Relaxed structures from a DFT study of interstitial H in amorphous In-W oxide (In:W = 14:1)

They can include metastable forms and reference structures, such as a clean host or a free molecule. Learned potentials proposed many of the starting structures, and made any amorphous part.

A periodic cell (HIn56O96W4, charge +1), relaxed in r2SCAN:
157
Lattice="12.7012 0 0 0 12.7012 0 0 0 12.7012" pbc="T T T"
O 5.861 11.17 0.009
In 4.262 7.391 0.407
O 7.974 7.528 0.424
O 1.397 2.641 0.477
O 2.11 11.979 0.604
O 7.06 3.092 0.701
O 8.823 10.478 0.7
In 6.255 0.45 0.87
In 3.044 1.21 0.874
O 2.947 8.983 0.943
O 0.773 6.188 1.006
In 12.159 1.838 1.306
In 5.432 4.369 1.265
In 10.392 9.087 1.278
O 0.055 9.185 1.273
In 11.447 5.407 1.4
In 2.013 4.486 1.454
In 0.198 11.372 1.49
O 5.639 8.73 1.631
O 9.542 4.698 1.784
O 3.692 5.915 1.799
In 3.383 10.752 1.844
In 8.781 2.786 1.883
O 3.826 3.166 1.854
In 8.393 6.372 2.184
O 4.508 12.482 2.204
O 12.436 3.72 2.309
O 10.47 7.292 2.319
In 8.964 11.89 2.317
O 10.867 10.795 2.432
O 7.546 0.76 2.484
O 10.174 1.292 2.451
O 6.531 5.511 2.588
In 0.646 7.623 2.592
O 0.002 0.376 2.656
O 7.118 10.678 2.977
O 2.501 1.539 3.16
O 7.711 8.068 3.338
W 6.226 9.153 3.285
O 1.74 10.977 3.301
O 1.974 4.196 3.613
O 12.492 5.923 3.635
O 2.282 7.868 3.75
O 8.039 3.311 3.807
W 3.556 2.818 3.942
O 5.069 1.812 4.032
In 3.66 6.41 4.011
O 4.673 10.243 3.955
O 4.49 4.478 4.144
In 1.248 0.195 4.339
W 0.064 4.007 4.302
O 12.39 8.751 4.274
In 10.817 1.035 4.431
O 5.21 7.82 4.379
In 4.727 12.306 4.356
In 6.537 4.709 4.526
O 8.873 5.899 4.542
In 10.858 6.926 4.465
In 11.003 10.329 4.495
O 9.375 11.836 4.472
O 0.031 2.187 4.582
In 7.328 1.549 4.661
O 11.009 4.106 4.683
In 1.599 9.546 4.824
O 12.03 12.149 5.099
O 9.819 8.686 5.249
O 6.933 9.411 5.411
In 7.976 7.542 5.545
O 3 12.635 5.493
In 9.166 4.032 5.609
O 6.547 12.525 5.557
O 9.338 1.838 5.734
O 2.999 2.723 5.682
O 6.583 3.067 5.933
In 8.124 11.046 5.87
O 0.708 4.515 5.95
O 6.58 6.077 6.106
In 4.977 9.153 6.124
O 3.357 6.146 6.259
O 2.92 8.966 6.334
O 10.886 6.397 6.49
O 0.966 10.786 6.494
O 10.87 10.554 6.764
O 0.725 0.631 6.935
O 4.641 11 6.996
In 2.598 4.311 7.153
W 12.158 11.835 7.194
In 2.822 1.043 7.329
In 10.701 8.369 7.288
In 2.096 7.408 7.513
O 11.232 3.291 7.634
O 8.459 3.985 7.642
In 5.204 6.205 7.618
O 8.591 7.684 7.584
O 0.138 8.195 7.608
O 10.984 0.474 7.68
In 2.716 10.706 7.73
In 11.989 5.23 7.753
In 6.013 12.286 7.801
In 6.237 2.862 7.948
O 7.689 10.867 7.885
In 9.469 2.035 7.996
O 4.566 4.192 8.042
O 4.756 1.278 8.09
O 5.537 8.383 8.168
In 12.676 2.049 8.287
O 1.25 5.625 8.332
O 7.591 1.091 8.422
O 1.963 2.711 8.406
In 8.508 5.742 8.82
O 12.601 11.297 8.85
In 7.505 8.938 8.909
O 2.489 9.042 9.019
O 2.602 12.313 9.004
O 3.632 6.451 9.11
O 10.594 5.683 9.304
O 10.793 8.986 9.327
O 6.41 5.818 9.392
In 0.283 9.225 9.437
In 4.169 8.243 10.006
O 5.726 12.083 9.955
O 9.675 2.377 10.107
O 12.7 1.259 10.224
O 5.85 2.862 10.152
In 4.689 4.711 10.233
O 8.524 7.468 10.224
In 7.775 12.362 10.213
O 9.858 12.172 10.262
In 4.531 1.045 10.358
O 0.039 4.221 10.472
In 1.529 5.869 10.47
O 7.855 10.164 10.634
O 0.231 7.499 10.732
In 10.722 7.261 10.753
In 9.966 10.261 10.827
O 8.411 4.68 10.946
In 1.256 12.258 10.897
In 1.428 2.792 11.001
In 10.63 4.135 10.981
O 2.622 1.12 11.209
O 2.841 4.364 11.153
O 0.879 10.267 11.162
In 10.829 0.972 11.279
In 7.624 2.803 11.36
In 7.223 6.412 11.501
O 2.827 7.362 11.518
O 5.621 8.239 11.512
H 5.636 11.356 11.777
O 7.786 0.803 11.97
O 10.834 8.923 12.018
O 5.41 5.515 12.183
O 10.843 5.801 12.188
In 1.274 8.589 12.345
O 4.828 1.364 12.465
O 10.731 2.618 12.625
In 7.118 9.449 12.614
O 12.17 12.672 12.589

A periodic cell (HIn56O96W4, charge +1), relaxed in HSE06:
157
Lattice="12.7012 0 0 0 12.7012 0 0 0 12.7012" pbc="T T T"
O 12.01 0.024 0.032
In 4.256 7.405 0.396
O 7.926 7.502 0.407
O 1.419 2.631 0.503
O 7.068 3.12 0.705
O 2.088 11.997 0.686
O 8.788 10.438 0.764
In 6.247 0.437 0.873
In 3.026 1.191 0.911
O 2.977 9.021 0.911
O 0.758 6.141 1.032
O 0.072 9.204 1.248
In 12.11 1.828 1.339
In 5.428 4.387 1.261
In 10.408 9.107 1.272
In 11.434 5.383 1.405
In 2.01 4.48 1.484
In 0.168 11.414 1.491
O 5.646 8.743 1.638
O 9.529 4.713 1.805
O 3.697 5.928 1.779
In 8.759 2.81 1.91
O 3.832 3.187 1.875
In 3.342 10.759 1.886
In 8.38 6.387 2.166
O 4.51 12.464 2.216
O 12.415 3.7 2.333
O 10.46 7.31 2.304
In 8.938 11.858 2.346
O 10.858 10.792 2.448
O 7.542 0.733 2.475
O 10.153 1.339 2.49
O 6.547 5.484 2.591
In 0.599 7.61 2.566
O 12.689 0.386 2.708
O 7.114 10.651 3.046
O 2.507 1.55 3.179
W 6.208 9.134 3.293
O 1.734 10.964 3.34
O 7.675 8.035 3.353
O 1.963 4.198 3.616
O 12.454 5.913 3.621
O 2.236 7.838 3.719
O 8.014 3.309 3.824
W 3.562 2.826 3.938
O 5.068 1.833 4.036
In 3.634 6.412 4.003
O 4.674 10.243 3.959
O 4.476 4.497 4.143
O 12.368 8.749 4.249
In 1.252 0.174 4.348
W 0.051 4.003 4.313
In 4.728 12.304 4.346
In 10.821 1.043 4.434
O 5.165 7.826 4.361
In 6.515 4.716 4.53
In 10.845 6.923 4.461
In 10.991 10.325 4.504
O 9.362 11.81 4.488
O 0.029 2.202 4.604
O 8.887 5.896 4.57
In 7.32 1.56 4.684
O 11.015 4.105 4.724
In 1.569 9.502 4.814
O 12.009 12.16 5.113
O 9.824 8.678 5.256
O 6.915 9.369 5.418
O 6.524 12.544 5.548
O 3.016 12.663 5.482
In 9.152 4.023 5.598
In 7.992 7.532 5.556
O 9.343 1.839 5.736
O 3.019 2.75 5.673
In 8.048 11.04 5.823
O 0.714 4.53 5.938
O 6.604 3.086 5.955
O 6.556 6.1 6.082
In 4.969 9.13 6.123
O 3.351 6.143 6.272
O 2.914 8.937 6.306
O 0.979 10.801 6.44
O 10.942 6.424 6.49
O 10.928 10.527 6.768
O 0.73 0.623 6.942
O 4.65 10.979 6.986
In 2.598 4.321 7.154
W 12.165 11.841 7.175
In 2.846 1.062 7.298
In 10.728 8.364 7.282
In 2.11 7.396 7.529
O 8.511 4.005 7.631
In 5.216 6.194 7.618
O 8.609 7.677 7.586
O 0.174 8.213 7.608
O 10.99 0.447 7.682
O 11.27 3.274 7.678
In 11.99 5.219 7.744
In 2.712 10.677 7.651
O 7.664 10.857 7.845
In 5.997 12.267 7.824
In 9.482 2.046 8.003
In 6.223 2.841 7.952
O 4.573 4.191 8.046
O 4.767 1.267 8.097
O 5.547 8.372 8.163
In 0.005 2.037 8.305
O 1.241 5.624 8.35
O 7.601 1.1 8.425
O 1.974 2.702 8.36
In 8.534 5.739 8.829
O 12.649 11.29 8.817
In 7.508 8.932 8.884
O 2.629 12.286 8.899
O 2.516 9.058 9.002
O 3.649 6.458 9.097
O 10.62 5.688 9.315
O 10.821 8.972 9.318
O 6.425 5.805 9.38
In 0.301 9.214 9.429
In 4.171 8.238 9.996
O 5.739 12.114 9.968
O 9.71 2.373 10.104
O 0.026 1.224 10.235
O 5.856 2.875 10.162
In 4.686 4.721 10.222
O 8.526 7.464 10.215
In 7.785 12.385 10.219
O 9.852 12.177 10.306
In 4.588 1.088 10.403
O 0.062 4.194 10.516
In 1.503 5.86 10.492
O 7.86 10.164 10.604
In 1.346 12.241 10.626
In 10.733 7.258 10.771
O 0.244 7.524 10.755
In 9.961 10.247 10.763
O 8.421 4.679 10.935
In 10.648 4.132 10.984
O 2.642 1.093 11.143
In 1.443 2.774 11.059
O 2.838 4.359 11.108
O 0.904 10.318 11.122
In 10.843 0.979 11.298
In 7.629 2.829 11.376
In 7.218 6.404 11.477
O 2.82 7.374 11.511
O 5.603 8.245 11.507
H 5.671 11.366 11.761
O 7.736 0.835 11.948
O 10.784 8.938 12.005
O 5.415 5.505 12.165
O 10.856 5.794 12.189
In 1.315 8.664 12.325
O 4.798 1.36 12.51
O 10.741 2.648 12.616
In 7.124 9.437 12.6
O 5.911 11.18 12.687

A periodic cell (HIn56O96W4, charge +1), relaxed in r2SCAN:
157
Lattice="12.7012 0 0 0 12.7012 0 0 0 12.7012" pbc="T T T"
In 4.251 7.416 0.406
O 7.97 7.452 0.41
O 1.39 2.626 0.464
O 2.109 11.93 0.691
O 6.953 3.043 0.765
O 8.793 10.447 0.779
In 3.005 1.165 0.854
In 6.233 0.685 1.028
O 0.794 6.195 0.969
O 2.917 8.975 0.99
In 10.426 9.108 1.235
O 0.041 9.183 1.242
In 12.15 1.85 1.283
In 5.398 4.431 1.291
In 2.006 4.477 1.42
In 11.455 5.416 1.381
In 0.169 11.39 1.473
O 5.635 8.815 1.599
O 9.538 4.68 1.728
O 3.818 3.154 1.815
O 3.693 5.931 1.791
In 8.748 2.792 1.911
In 3.323 10.719 1.998
In 8.414 6.358 2.191
O 4.522 12.462 2.211
O 12.46 3.735 2.275
O 10.476 7.299 2.273
In 8.936 11.891 2.329
O 10.174 1.308 2.409
O 10.885 10.817 2.407
O 7.565 0.797 2.608
O 6.541 5.534 2.604
In 0.696 7.639 2.554
O 12.684 0.397 2.655
O 2.497 1.534 3.141
O 7.085 10.722 3.073
O 7.711 8.104 3.277
W 6.22 9.162 3.283
O 1.666 10.953 3.368
O 1.986 4.21 3.582
O 12.524 5.947 3.59
O 8.059 3.353 3.842
O 2.279 7.88 3.782
W 3.567 2.812 3.91
O 5.076 1.815 3.99
In 3.657 6.413 4.012
O 4.625 10.253 3.955
O 4.487 4.481 4.093
In 1.257 0.199 4.334
W 0.096 4.023 4.271
O 5.201 7.841 4.342
O 12.381 8.746 4.258
In 10.847 1.04 4.383
In 10.891 6.958 4.416
In 4.778 12.314 4.371
In 6.527 4.703 4.533
O 8.909 5.945 4.486
In 11.024 10.351 4.468
O 9.405 11.842 4.457
O 0.054 2.208 4.572
O 11.035 4.137 4.604
In 7.377 1.58 4.744
In 1.559 9.523 4.897
O 12.05 12.159 5.106
O 9.816 8.713 5.215
O 6.926 9.382 5.389
In 7.994 7.542 5.516
O 3.017 12.625 5.485
In 9.239 4.086 5.58
O 6.577 12.526 5.558
O 9.391 1.869 5.695
O 3.011 2.728 5.653
In 8.125 11.02 5.812
O 6.489 3.084 5.913
O 0.719 4.54 5.925
O 6.571 6.107 6.076
In 4.996 9.175 6.137
O 3.378 6.138 6.248
O 2.952 8.976 6.349
O 10.907 6.391 6.439
O 0.987 10.791 6.565
O 10.912 10.545 6.742
O 0.724 0.633 6.941
O 4.724 11.023 7.045
In 2.597 4.308 7.134
In 10.724 8.361 7.226
W 12.157 11.846 7.205
In 2.828 1.045 7.303
In 2.137 7.4 7.517
O 8.619 7.662 7.547
O 11.227 3.311 7.588
O 8.491 4.039 7.561
In 5.22 6.189 7.617
O 0.174 8.19 7.556
O 10.973 0.474 7.679
In 12.001 5.245 7.736
In 2.789 10.729 7.738
O 7.744 10.789 7.822
In 6.189 2.843 7.932
In 6.164 12.304 7.855
In 9.445 2.051 7.973
O 4.735 1.242 8.102
O 4.549 4.188 8.052
O 7.548 1.222 8.219
O 5.55 8.361 8.167
In 12.665 2.079 8.26
O 1.263 5.627 8.322
O 1.961 2.708 8.383
In 8.525 5.739 8.78
In 7.527 8.916 8.866
O 12.527 11.308 8.896
O 2.519 9.054 9.011
O 2.59 12.328 9.014
O 3.64 6.452 9.105
O 10.607 5.686 9.287
O 10.827 8.95 9.256
O 6.417 5.779 9.384
In 0.323 9.219 9.389
O 5.746 12.098 9.936
In 4.187 8.239 10.001
O 9.653 2.403 10.079
O 12.644 1.281 10.189
O 5.817 2.831 10.186
In 4.677 4.688 10.24
O 8.527 7.425 10.184
In 4.455 1 10.305
O 0.041 4.228 10.438
O 9.636 12.211 10.384
In 1.523 5.871 10.468
In 10.032 10.284 10.641
In 10.723 7.266 10.739
O 0.235 7.513 10.706
O 7.898 10.017 10.67
In 1.168 12.267 10.818
In 7.558 12.117 10.864
In 1.399 2.789 10.999
In 10.633 4.14 10.961
O 8.411 4.661 10.97
O 0.894 10.267 11.125
O 2.56 1.095 11.217
O 2.823 4.361 11.162
In 10.77 0.981 11.263
In 7.605 2.805 11.361
In 7.222 6.379 11.469
O 2.829 7.379 11.509
O 5.601 8.268 11.536
O 10.786 8.971 11.95
O 7.905 0.922 12.219
O 5.4 5.522 12.172
O 10.866 5.808 12.166
H 5.405 11.349 12.207
In 1.282 8.61 12.323
O 4.784 1.195 12.425
O 12.176 12.665 12.535
O 10.781 2.636 12.577
In 7.162 9.357 12.658
O 6.26 11.339 12.66

A periodic cell (HIn56O96W4, charge +1), relaxed in HSE06:
157
Lattice="12.7012 0 0 0 12.7012 0 0 0 12.7012" pbc="T T T"
In 4.241 7.433 0.399
O 7.918 7.408 0.411
O 1.399 2.648 0.47
O 2.121 11.957 0.707
O 6.951 3.049 0.794
O 8.77 10.396 0.822
In 2.987 1.187 0.858
O 2.951 9.024 0.944
O 0.778 6.187 0.999
In 6.228 0.685 1.05
In 10.447 9.116 1.239
O 0.062 9.203 1.228
In 12.137 1.864 1.293
In 5.396 4.451 1.292
In 1.999 4.495 1.441
In 11.437 5.412 1.377
In 0.17 11.412 1.444
O 5.639 8.822 1.627
O 9.523 4.686 1.736
O 3.814 3.188 1.818
O 3.7 5.955 1.776
In 8.731 2.806 1.95
In 3.319 10.741 1.99
In 8.402 6.359 2.201
O 4.543 12.444 2.233
O 12.439 3.744 2.278
O 10.476 7.307 2.264
O 10.186 1.364 2.435
O 10.878 10.822 2.407
In 8.899 11.836 2.363
O 0.004 0.4 2.627
O 7.578 0.773 2.611
O 6.55 5.505 2.62
In 0.658 7.638 2.556
O 2.506 1.549 3.134
O 7.095 10.689 3.124
O 7.677 8.075 3.304
W 6.204 9.148 3.308
O 1.696 10.961 3.375
O 1.968 4.208 3.572
O 12.504 5.946 3.598
O 2.258 7.876 3.756
W 3.564 2.825 3.901
O 8.031 3.354 3.863
O 5.071 1.845 3.975
In 3.643 6.433 4.012
O 4.649 10.259 3.989
O 4.461 4.506 4.088
O 12.384 8.764 4.241
In 1.258 0.198 4.313
W 0.086 4.023 4.271
O 5.173 7.851 4.349
In 10.84 1.048 4.387
In 10.89 6.961 4.423
In 4.765 12.325 4.367
O 0.046 2.216 4.548
In 6.491 4.701 4.547
O 8.933 5.952 4.498
In 11.021 10.353 4.47
O 9.393 11.815 4.471
O 11.041 4.137 4.632
In 7.368 1.587 4.772
In 1.565 9.523 4.881
O 12.043 12.176 5.088
O 9.831 8.702 5.215
O 6.917 9.353 5.412
In 8.009 7.535 5.526
O 6.552 12.538 5.55
O 3.02 12.67 5.47
O 3.026 2.753 5.632
In 9.227 4.084 5.554
O 9.386 1.871 5.684
In 8.069 11.022 5.789
O 6.484 3.095 5.926
O 0.726 4.529 5.905
O 6.566 6.115 6.067
In 4.99 9.193 6.154
O 3.372 6.144 6.257
O 2.95 8.974 6.338
O 10.963 6.426 6.448
O 1.004 10.814 6.524
O 10.955 10.529 6.721
O 0.72 0.629 6.936
In 2.596 4.315 7.124
O 4.713 11.022 7.082
In 10.751 8.371 7.225
W 12.166 11.848 7.187
In 2.827 1.034 7.306
O 8.547 4.066 7.532
In 2.14 7.404 7.517
O 8.635 7.665 7.549
O 11.257 3.297 7.603
In 5.228 6.187 7.614
O 0.201 8.222 7.567
O 10.972 0.451 7.657
In 11.995 5.23 7.733
In 2.77 10.713 7.732
O 7.72 10.784 7.802
In 6.15 2.822 7.928
In 6.16 12.304 7.882
In 9.449 2.067 7.961
O 4.55 4.194 8.048
O 4.721 1.229 8.128
O 7.54 1.246 8.159
O 5.557 8.353 8.171
In 12.686 2.068 8.256
O 1.966 2.707 8.331
O 1.253 5.635 8.312
In 8.54 5.741 8.767
In 7.525 8.906 8.851
O 12.533 11.294 8.859
O 2.535 9.048 9.008
O 2.563 12.31 8.987
O 3.655 6.453 9.098
O 10.612 5.678 9.29
O 10.837 8.937 9.261
O 6.433 5.762 9.368
In 0.329 9.216 9.395
In 4.185 8.227 10.001
O 5.774 12.144 9.961
O 9.698 2.378 10.054
O 12.675 1.274 10.173
O 5.807 2.835 10.197
In 4.677 4.697 10.227
O 8.526 7.405 10.18
In 4.486 1.03 10.344
O 0.052 4.223 10.443
In 1.511 5.87 10.456
O 9.633 12.175 10.478
In 10.01 10.243 10.629
In 10.737 7.245 10.746
O 0.242 7.522 10.719
O 7.884 9.994 10.664
In 1.199 12.276 10.777
In 10.64 4.115 10.947
In 7.561 12.088 10.918
In 1.399 2.796 11.02
O 8.413 4.624 10.968
O 2.818 4.365 11.108
O 0.915 10.283 11.103
In 10.81 0.969 11.239
O 2.574 1.11 11.191
In 7.571 2.812 11.396
In 7.237 6.342 11.457
O 2.82 7.376 11.509
O 5.572 8.274 11.548
O 10.745 8.945 11.954
O 7.845 0.934 12.216
O 5.417 5.497 12.153
O 10.872 5.776 12.154
H 5.419 11.328 12.229
In 1.308 8.643 12.312
O 4.769 1.188 12.466
O 10.821 2.616 12.543
O 12.199 12.668 12.518
In 7.158 9.32 12.665
O 6.272 11.316 12.675

A periodic cell (HIn56O96W4, charge +1), relaxed in r2SCAN:
157
Lattice="12.7012 0 0 0 12.7012 0 0 0 12.7012" pbc="T T T"
O 5.737 11.061 0.232
In 4.246 7.347 0.407
O 7.9 7.559 0.405
O 1.444 2.69 0.485
O 2.204 12.061 0.542
O 7.171 3.121 0.708
O 8.818 10.343 0.708
In 6.315 0.321 0.75
O 3.01 9.047 0.838
In 3.124 1.303 0.892
O 0.849 6.312 1.017
In 3.845 10.849 1.218
In 12.201 1.911 1.301
In 5.49 4.356 1.276
In 10.567 9.14 1.256
O 0.128 9.268 1.301
In 11.559 5.554 1.412
In 2.034 4.525 1.478
In 0.354 11.451 1.589
O 5.55 8.621 1.744
In 8.934 3.12 1.81
O 3.712 5.893 1.813
O 3.881 3.174 1.893
O 9.664 4.955 1.902
In 8.401 6.548 2.169
O 4.558 12.566 2.201
O 12.51 3.8 2.295
H 8.548 0.979 2.356
O 10.521 7.406 2.361
O 7.652 0.526 2.475
O 10.044 1.478 2.458
O 10.87 10.798 2.494
In 8.787 11.398 2.485
O 6.611 5.525 2.554
O 12.588 0.473 2.727
In 0.695 7.718 2.651
O 6.915 10.656 3.107
O 2.489 1.611 3.19
O 1.666 11.128 3.334
O 7.699 8.116 3.413
W 6.095 9.042 3.396
O 12.539 5.994 3.628
O 2.035 4.311 3.65
O 2.391 7.934 3.71
O 8.035 3.277 3.761
W 3.615 2.826 3.977
O 5.098 1.792 4.081
In 3.573 6.33 4.058
O 4.567 4.472 4.153
O 4.639 10.175 4.156
In 10.818 1.022 4.329
W 0.103 4.06 4.317
O 12.503 8.791 4.343
In 4.706 12.257 4.312
In 1.241 0.261 4.397
In 6.616 4.777 4.508
In 10.873 6.914 4.48
O 5.179 7.741 4.464
In 11.095 10.323 4.549
O 9.365 11.763 4.508
O 0.043 2.262 4.598
O 8.855 5.897 4.578
O 11.039 4.209 4.657
In 7.345 1.583 4.762
In 1.758 9.654 4.766
O 12.004 12.202 5.135
O 9.869 8.682 5.269
O 6.93 9.364 5.526
O 3.03 12.675 5.501
In 9.207 4.026 5.614
In 8.018 7.545 5.605
O 6.556 12.525 5.56
O 9.384 1.846 5.718
O 3.022 2.768 5.704
In 8.115 11.021 5.925
O 6.646 3.145 5.95
O 0.725 4.572 5.963
O 6.606 6.088 6.146
In 4.973 9.186 6.229
O 3.336 6.145 6.275
O 2.914 8.985 6.37
O 10.891 6.403 6.507
O 0.98 10.826 6.496
O 10.887 10.574 6.799
O 0.75 0.666 6.929
O 4.621 11.026 7.083
In 2.607 4.326 7.197
W 12.18 11.851 7.21
In 2.845 1.063 7.347
In 10.728 8.383 7.308
In 2.081 7.428 7.525
O 11.266 3.302 7.642
In 5.21 6.221 7.628
O 8.624 7.702 7.628
O 11.021 0.498 7.736
O 8.511 4 7.66
O 0.134 8.205 7.664
In 11.999 5.244 7.768
In 2.692 10.733 7.782
In 6.011 12.345 7.776
O 7.706 10.899 7.941
In 9.509 2.053 8.014
In 6.275 2.904 7.963
O 4.774 1.342 8.075
O 4.585 4.211 8.059
O 5.55 8.393 8.224
In 12.689 2.041 8.317
O 7.629 1.132 8.39
O 1.969 2.728 8.44
O 1.253 5.636 8.355
In 8.529 5.755 8.833
In 7.514 8.95 8.937
O 12.634 11.317 8.863
O 2.481 9.057 9.046
O 2.607 12.356 9.037
O 3.64 6.471 9.098
O 10.613 5.691 9.323
O 10.789 9.012 9.341
O 6.432 5.821 9.402
In 0.279 9.259 9.479
O 5.76 12.135 9.883
In 4.157 8.257 10.022
O 9.712 2.382 10.141
O 5.895 2.881 10.154
In 4.707 4.715 10.238
O 8.54 7.478 10.249
In 7.788 12.344 10.164
O 0.021 1.279 10.27
O 9.877 12.179 10.316
In 4.587 1.055 10.374
O 0.054 4.241 10.522
In 1.533 5.884 10.482
O 0.237 7.517 10.745
O 7.847 10.171 10.661
In 10.734 7.279 10.753
In 9.946 10.256 10.851
In 1.469 2.817 10.989
In 10.65 4.163 11.002
O 8.439 4.686 10.969
In 1.315 12.298 10.957
O 2.863 4.387 11.15
O 2.689 1.177 11.223
O 0.92 10.301 11.187
In 10.85 0.981 11.332
In 7.663 2.79 11.352
In 7.218 6.41 11.498
O 2.821 7.338 11.516
O 5.598 8.207 11.524
O 7.806 0.775 11.94
O 10.926 8.956 11.996
O 5.422 5.486 12.192
O 10.864 5.838 12.209
In 1.286 8.595 12.353
O 4.914 1.43 12.479
In 7.028 9.473 12.598
O 12.243 0.051 12.661
O 10.698 2.676 12.679

A periodic cell (HIn56O96W4, charge +1), relaxed in HSE06:
157
Lattice="12.7012 0 0 0 12.7012 0 0 0 12.7012" pbc="T T T"
O 5.786 11.049 0.224
In 4.237 7.365 0.397
O 7.824 7.515 0.41
O 1.471 2.697 0.496
O 2.252 12.069 0.55
In 6.343 0.306 0.737
O 7.144 3.134 0.75
O 8.798 10.259 0.745
O 3.03 9.077 0.796
In 3.13 1.31 0.914
O 0.831 6.299 1.039
In 10.598 9.147 1.246
In 3.896 10.86 1.159
In 12.196 1.931 1.307
In 5.473 4.4 1.303
O 0.147 9.281 1.281
In 11.533 5.537 1.408
In 2.025 4.536 1.489
In 0.398 11.467 1.569
O 9.617 4.963 1.84
O 3.717 5.91 1.798
O 5.519 8.643 1.783
O 3.884 3.193 1.898
In 8.795 3.178 1.986
H 8.652 0.93 2.211
In 8.387 6.567 2.179
O 4.59 12.535 2.209
O 7.77 0.471 2.33
O 12.52 3.822 2.281
O 10.522 7.404 2.337
O 10.079 1.627 2.478
O 10.837 10.781 2.505
In 8.752 11.313 2.509
O 6.658 5.458 2.606
In 0.668 7.712 2.636
O 12.595 0.472 2.688
O 2.51 1.612 3.189
O 6.892 10.651 3.174
O 7.662 8.109 3.427
W 6.065 9.038 3.426
O 1.624 11.132 3.358
O 2.029 4.315 3.637
O 12.524 5.995 3.636
O 2.351 7.92 3.707
O 7.99 3.287 3.913
W 3.629 2.827 3.967
O 5.109 1.814 4.074
O 4.549 4.493 4.136
In 3.55 6.34 4.063
O 4.642 10.18 4.205
In 10.8 1.059 4.328
W 0.111 4.064 4.303
O 12.476 8.799 4.315
In 4.691 12.262 4.301
In 1.227 0.266 4.387
In 10.885 6.947 4.476
O 5.144 7.742 4.468
O 9.332 11.746 4.52
O 0.06 2.27 4.566
O 11.048 4.177 4.621
In 6.57 4.776 4.582
O 8.893 5.923 4.59
In 11.083 10.345 4.55
In 1.724 9.642 4.76
In 7.33 1.624 4.959
O 11.971 12.24 5.123
O 9.874 8.683 5.273
O 3.032 0.013 5.487
O 6.907 9.334 5.547
In 9.275 4.09 5.64
In 8.032 7.548 5.612
O 6.522 12.537 5.583
O 9.386 1.873 5.747
O 3.045 2.794 5.68
O 0.726 4.567 5.935
In 8.051 11.016 5.898
O 6.53 3.162 6.05
O 6.601 6.117 6.158
In 4.952 9.185 6.248
O 3.34 6.142 6.286
O 2.895 8.981 6.353
O 10.926 6.407 6.501
O 0.974 10.849 6.464
O 10.917 10.565 6.777
O 0.737 0.66 6.924
O 4.596 11.007 7.12
In 2.611 4.327 7.186
W 12.171 11.862 7.201
In 10.746 8.381 7.296
In 2.835 1.042 7.354
In 2.084 7.427 7.516
O 11.291 3.306 7.636
O 8.569 4.041 7.626
O 8.639 7.703 7.631
O 11.016 0.491 7.73
In 5.217 6.206 7.65
O 0.148 8.217 7.656
In 12.003 5.244 7.778
In 2.655 10.719 7.769
In 5.983 12.315 7.814
O 7.678 10.891 7.915
In 9.513 2.079 8.02
In 6.21 2.869 8.036
O 4.749 1.307 8.122
O 4.563 4.215 8.098
O 5.554 8.379 8.229
In 0.005 2.048 8.3
O 1.256 5.647 8.336
O 7.624 1.144 8.382
O 1.973 2.723 8.378
In 8.542 5.758 8.836
O 12.605 11.294 8.833
In 7.513 8.944 8.919
O 2.491 9.041 9.025
O 2.568 12.33 9.016
O 3.653 6.472 9.107
O 10.619 5.692 9.326
O 10.803 8.987 9.331
O 6.445 5.793 9.404
In 0.285 9.248 9.468
O 5.78 12.149 9.909
In 4.149 8.252 10.018
O 9.744 2.376 10.118
O 0.06 1.277 10.233
O 5.88 2.885 10.198
O 8.535 7.465 10.249
In 7.805 12.367 10.16
In 4.693 4.723 10.256
In 4.602 1.052 10.417
O 9.873 12.168 10.363
O 0.078 4.234 10.476
In 1.529 5.884 10.465
O 7.858 10.166 10.633
O 0.246 7.522 10.743
In 10.748 7.262 10.76
In 9.948 10.231 10.802
In 1.463 2.818 11.02
In 10.682 4.14 10.985
O 8.45 4.669 10.973
In 1.327 12.303 10.955
O 2.848 4.391 11.128
O 0.963 10.299 11.146
O 2.692 1.184 11.199
In 10.918 0.968 11.288
In 7.658 2.814 11.399
In 7.222 6.38 11.487
O 2.813 7.335 11.514
O 5.572 8.216 11.523
O 7.772 0.81 11.902
O 10.896 8.949 11.983
O 5.426 5.48 12.192
O 10.905 5.808 12.188
In 1.305 8.619 12.332
O 4.901 1.378 12.508
O 12.311 0.01 12.611
O 10.852 2.641 12.576
In 7.043 9.447 12.567
